Computed values

Compound; Space group; Case; Functional; Remark; Result
WC (tungsten carbide); P-6m2; Mn interstitial; r²SCAN; not checked against measurements; solution energy (against bulk Mn) 6.88 eV
hydrogen loss from EtCp on Ir(111) (EtCp_ad → cyclo[C(CHCH₃)CHCHCHCH]_ad + H_ad); -; -; harmonic transition-state theory on rev-vdW-DF2; this method missed its lab check on barriers; "log10 of the forward rate constant in s⁻¹ (200 °C) 9.7; log10 of the forward rate constant in s⁻¹ (300 °C) 10.3; log10 of the forward rate constant in s⁻¹ (400 °C) 10.7; log10 of the backward rate constant in s⁻¹ (300 °C, per site at unit coverages) 4.7"
zinc-blende indium(III) arsenide; F-43m; S dopant on an As site; HSE06 + a hydrogenic model with r²SCAN's band mass; "spin-orbit coupling matters here, and is left out; this method missed its lab check"; "transition level above valence band (+1/0) 0.43 eV; transition level below conduction band (+1/0) 0.00 eV"
C₂H₄/hydroxylated m-HfO₂(-111), OH density 2.3 nm⁻² terminal and 2.3 nm⁻² bridging; -; coverage 0.76 × 10¹⁴ cm⁻², molecular state; r²SCAN+rVV10; -; "shortest bond from adsorbate C to surface Hf 3.04 Å; largest change in C-C bond length on adsorption 0.007 Å; largest change in C-H bond length on adsorption -0.002 Å"
Mo(C₆H₆)(NH₂)* → Mo(NH₂)* + C₆H₆* on the Mo/N-terminated β-Mo₂N(001) surface; -; -; harmonic transition-state theory on optB88-vdW//rev-vdW-DF2; "the same calculation in rev-vdW-DF2 missed its lab check on barriers; DFT didn't follow the whole path"; "log10 of the forward rate constant in s⁻¹ (200 °C) 4.1; log10 of the forward rate constant in s⁻¹ (300 °C) 5.6; log10 of the forward rate constant in s⁻¹ (400 °C) 6.7; log10 of the backward rate constant in s⁻¹ (300 °C, per site at unit coverages) 2.6"
O-covered Ru(10-10) at a coverage of 8.7 O atoms/nm², starting from the clean surface; -; reaction O(g) → O(surface), 0.92 nm² slab cell; RPBE//r²SCAN+rVV10; "r2SCAN+rVV10 missed its lab check; r2SCAN+rVV10's magnetism here may be an artefact"; mean reaction energy (from zero up to this coverage) -5.15 eV
Pd lattice-matched in-plane to an Os(0001) substrate; -; 1 ML coverage; r²SCAN+rVV10; -; "work function 4.97 eV; shortest distance from the first layer to substrate Os 2.74 Å; Bader charge per atom of the first layer -0.12 e; magnitude of the top layer's Hirshfeld spin moment per atom 0.00 μB; top layer's d-band centre relative to the Fermi level -2.33 eV"
H₂ on the Al/Ni-terminated (110) surface of NiAl; -; -; RPBE//rev-vdW-DF2; the same calculation in rev-vdW-DF2 missed its lab check; adsorption energy (negative if bound) 0.01 eV
H interstitial in amorphous In-Ga-Zn-O (In:Ga:Zn = 2:3:1); -; charge -1, H coordinated by Ga at 1.63 Å and In at 1.96 Å, nearest-neighbour O of H at 2.59 Å; r²SCAN; "a learned potential made the glass; this method's wavenumbers just missed their lab check"; "highest harmonic wavenumber of H 1715 cm-1; Bader charge of H -0.45 e"
gas-phase dissociative ionization e⁻ + AlMe(OSiMe3) → Al(OSiMe3) + CH3⁺ + 2 e⁻; -; -; B2GP-PLYP-D3(BJ)//ωB97X-D3(BJ); not checked against measurements; thermochemical threshold energy at 0 K 11.12 eV
α-cristobalite SiO2(101) with 4.9 single silanols per nm²; -; band of the torsion of OH bonded to Si (one mode per cell) at the reacting site after the step O-H* + Si(nPr)(OMe)3 → O-Si(nPr)(OMe)2* + MeOH, 1.6 nm² cell; rev-vdW-DF2; "not checked against measurements; the product may have lower forms"; infrared intensity (per cell, field normal to the surface) 0.1 km/mol
amorphous gallium zinc oxide with an atomic Ga:Zn ratio of 2:1; -; "O atom (bonded to 3 Ga and 1 Zn; to 2 Ga and 1 Zn without the defect; 2.08 Å from the defect) at an O vacancy holding two H (charge +2; as one H on metal and a hydroxyl; the missing O was bonded to 3 Ga; nearest metals Ga at 1.6 Å, Ga at 2.0 Å, Ga at 2.3 Å, Zn at 3.1 Å and Ga at 3.2 Å)"; r²SCAN; "such values missed their lab check; a learned potential made the glass"; "quadrupole coupling C_Q of ¹⁷O 4.06 MHz; field-gradient asymmetry η 0.66"
Cu; Fm-3m; B migration by the interstitial mechanism, path: the lowest for long-range travel; r²SCAN; the same calculation in PBEsol missed its lab check; "migration volume (positive if pressure raises the barrier) 1.6 Å³; slope of the migration barrier with tensile biaxial strain in the (111) plane (minimum over orientations) -125 meV/%; slope of the migration barrier with tensile biaxial strain in the (111) plane (maximum over orientations) 84 meV/%; slope of the migration barrier with tensile strain under uniaxial stress along [100] (minimum over orientations) -23 meV/%; slope of the migration barrier with tensile strain under uniaxial stress along [100] (maximum over orientations) 37 meV/%"
Ag; Fm-3m; free-standing 0.98 nm diameter [111] nanowire, 31 atoms per repeat, 300 K, current along the wire; RPBE on rescaled r²SCAN geometries; not checked against measurements; "ballistic conductance 4.82 G₀; ballistic conductance per cross-sectional area 0.471 ×10¹⁵ S/m²; ratio to the bulk's ballistic conductance per area 0.570; ratio to the bulk's conductivity (at the same constant relaxation time) 0.326"
polar orthorhombic (Pca21) Hf0.5Zr0.5O2 with Ba on 3.12% of the cation sites and compensating vacancies on 1.56% of the O sites; -; stress-free, one quasi-random Zr16Hf15BaO63 cell, single domain, axis 1 the long one and 3 along the polarization as counted from fluorite; HSE06; not checked against measurements; "elastic constant C11 343 GPa; elastic constant C22 376 GPa; elastic constant C33 380 GPa; elastic constant C23 121 GPa; elastic constant C13 98 GPa; elastic constant C12 127 GPa"
H_i defect in amorphous Ga-Zn oxide, cation ratio Ga:Zn = 5:1; -; N = 174 atoms, sample 7; HSE06 (relaxed in HSE06) + transition-state theory with r²SCAN prefactors; "a learned potential made the glass; the activation energy is too high, to judge by measurements"; "activation energy of the defect's diffusivity (charge +1, 100 to 400 °C) 1.15 eV; log10 of the diffusivity's Arrhenius prefactor in cm²/s (charge +1, 100 to 400 °C) -1.4"
Ti-for-W substitution at the (211) twin boundary in C11b WSi₂; -; 1 solute atom per 0.85 nm²; GGA-PBEsol; not checked against measurements; segregation energy from a substitutional site in bulk WSi2 (negative if bound) (most stable site) -0.38 eV
gaseous RuF3Cl⁺; -; doublet, cation of: chlorotrifluororuthenium; ωB97M-V//ωB97X-D3(BJ); a ground state's spin is unsure; electronic energy of the quartet relative to the doublet 0.24 eV
bare C54-TiSi2(001); -; "reaction SiMe3(NMe2) → C5H14NSi* + H* (by C-H scission; SiMe3(NMe2) = (dimethylamino)trimethylsilane), 1.57 nm² cell, gas at 10 Pa"; transition-state theory on rev-vdW-DF2//r²SCAN+rVV10; "this method missed its lab check on sticking probabilities; assumes that the H is carried off; includes a rearrangement of the surface; other bonds change too; the slab has a lower form"; "log10 of the net rate per site in s⁻¹, ignoring competing reactions (150 °C) 1.1; log10 of the net rate per site in s⁻¹, ignoring competing reactions (250 °C) 0.4; log10 of the net rate per site in s⁻¹, ignoring competing reactions (350 °C) -0.1; log10 of the net rate per site in s⁻¹, ignoring competing reactions (450 °C) -0.4"
Ti-doped Mo(100) (one substitutional Ti in the topmost layer); -; -; RPBE on rescaled rev-vdW-DF2 geometries; "the same calculation in rev-vdW-DF2 missed its lab check on pure metals; a whole plane shifted sideways, so it may depend on the slab's size"; "substitution energy (Ti taken from solid Ti, Mo returned to solid Mo) -0.95 eV; segregation energy (from the like site 4.6 Å deep, negative if this site is favored) -0.44 eV"
tetragonal P42/nmc phase of Hf₀.₅Zr₀.₅O₂ with 3.12% of the O sublattice left vacant without charge compensation; -; stress-free, Hf₁₆Zr₁₆O₆₂ SQS supercell, one configuration; HSE06 on r²SCAN+rVV10 geometries; not checked against measurements; calculated band gap (counting any defect levels) 1.93 eV
amorphous SiOCN with 11 at.% H (Si₄₀O₄₀N₁₈C₁₀H₁₄ model); -; one HF molecule; transition-state theory on r²SCAN on r²SCAN+rVV10 geometries; "not checked against measurements; the glass is a bond-switching model; for the intact gas, which may also react with the glass; uncertain by an order of magnitude or more; a real film may be far more permeable; in some cells one of the path's saddles is unconfirmed, so the barrier may be too low, or the gas only turns or shifts at the saddle"; "log10 of the permeability in mol/(m s Pa) (dilute gas, 200 °C, median over 5 cells) -13.3; log10 of the permeability in mol/(m s Pa) (dilute gas, 400 °C, median over 5 cells) -13.3"
structurally distorted (100)-oriented cubic TaN with a bare surface; -; "surface Ta atom (bonded to 5 N, and to Si of the adsorbate; 0.6 Å below the adsorbate-free surface's top heavy atom) beside reacted SiMe3(NHSiMe3) (split into C3H10NSi (on Ta) and C3H9Si (on Ta)), adsorbate coverage of 0.65 per nm²"; r²SCAN+rVV10; "the thin slab distorts; the surface is metastable, as it has a lower form; other products may be lower"; "shortest bond length Ta-N 2.18 Å; longest bond length Ta-N 2.30 Å; bond length Ta-Si (to the adsorbate) 2.67 Å"
amorphous hydrogenated silicon carbonitride (a-SiCN:H) containing 39 at.% hydrogen (Si₃₆N₂₂C₂₈H₅₄ model); -; reaction Si-N + HBr → Si-Br + H-N of one molecule with one Si-N bond, at one 1.76 Å bond picked for a low transition state, with the attacked Si bonded to 1 H, 1 N and 2 C, and the leaving N to 3 Si at angles of 112° and 128° to the bond, before the molecule comes; r²SCAN+rVV10; the glass is a bond-switching model; "Bader charge of the attacked Si 2.83 e; Bader charge of the leaving N -2.32 e"
an O vacancy in amorphous In-Ga-Zn oxide (In:Ga:Zn = 5:1:3); -; mean over samples; HSE06 (relaxed in HSE06); "a learned potential made the glass; not checked against measurements"; long-range migration barrier from the deepest site (charge +2) 1.43 eV
InGaZnO4; P2/m; Au on Ga's site, Ga and Zn ordered in rows, charge +1, spin 1/2, about Cs symmetry, nucleus: O with 1 Ga at 1.85 Å, 1 Au at 1.99 Å and 1 Zn at 2.04 Å, 3.42 Å from the atom with the most spin, mean of 2 alike; HSE06; -; "isotropic ¹⁷O hyperfine coupling a -3.09 MHz; axial ¹⁷O hyperfine coupling b (A∥ = a + 2b) -9.75 MHz; net spin on the atom (in its Voronoi cell) 0.051 electrons; net s spin on the atom (in its PAW sphere) 0.001 electrons; net p spin on the atom (in its PAW sphere) 0.043 electrons"
AlHI* → AlI* + H* on Al/Sc-terminated Al₃Sc(111); -; -; harmonic transition-state theory on optB88-vdW//rev-vdW-DF2; "the same calculation in rev-vdW-DF2 missed its lab check on barriers; no saddle, as the path falls straight to the products"; "log10 of the forward rate constant in s⁻¹ (200 °C) 8.8; log10 of the forward rate constant in s⁻¹ (300 °C) 9.6; log10 of the forward rate constant in s⁻¹ (400 °C) 10.1; log10 of the backward rate constant in s⁻¹ (300 °C, per site at unit coverages) 8.5"
Si-Cl cleavage reaction between the OH⁻ anion and halogen-etched silicon in aqueous media (cluster model: Si(SiH₃)₃-Cl); -; extra explicit H2O: 3, etchant: 1 mol/L, pathway: direct, no adduct; ωB97M-V/C-PCM//B3LYP-D4; "this method missed its lab check; the change with temperature is unreliable; rough, as its top isn't a saddle"; log10 of the Eyring rate per bond in s⁻¹ (80 °C, 1 mol/L of etchant) 5.0
Sn in place of one Si atom 0.6 Å below the Ni-terminated δ-Ni2Si(100) surface; -; axes b < a < c, Sn relaxes off the site; rev-vdW-DF2; "this method missed its lab check on pure metals; the clean slab may be magnetic"; substitution energy (Sn taken from solid α-Sn, Si returned to solid Si) 0.35 eV
bilayer of WSSe (Se-W-S from the bottom) on MoSSe (S-Mo-Se from the bottom) in AbA AcA stacking; -; anion positions in capital letters, lowest plane first, strained to remove the lattice mismatch; r²SCAN+rVV10; not checked against measurements; "energy relative to AbA BaB stacking 68.29 meV per unit cell; interlayer spacing between the facing atomic planes 3.853 Å; electrostatic potential step (vacuum above minus below) 40.1 mV"
gas-phase reaction Zn(NMe2)2 + H2S → Zn(NMe2)(SH) + HNMe2; -; -; r²SCAN-D4//PBE0-D3(BJ); "not checked against measurements; the reactants first form a complex; the barrier from the reactants' complex may be much higher"; activation enthalpy at 298 K (one step, from separated reactants) -25.4 kJ/mol
amorphous In-Ga oxide (In:Ga = 3:1); -; In atom (bonded to 6 O at 2.07 to 2.49 Å), defect-free, quenched sample 2; r²SCAN; "such values missed their lab check, which had only other elements; a learned potential made the glass"; "quadrupole coupling C_Q of ¹¹⁵In -288 MHz; field-gradient asymmetry η 0.79"